Simulation summary

According to rev-vdW-DF2, Zn3Mg3S4Te2 [P3m1] has a ΔHf of -0.91 eV/atom.
According to OFR2, Ta2VNb [Fm-3m] has a ΔHf of 0.04 eV/atom.